DFT results

According to RPBE//rev-vdW-DF2, cyclo[C(CHC)CCCHCH]* → CCHCHC(C)CHC* on Ru(0001) (remark: not checked against measurements) has a reaction energy for separately adsorbed reactants and products of -0.79 eV. At the r2SCAN+rVV10//rev-vdW-DF2 level, the reaction SiN* → N* + Si* on Al/Co-terminated CoAl(110) (remark: not checked against measurements; the slab's lower magnetic state isn't used) shows a reaction energy for separately adsorbed reactants and products of -0.32 eV.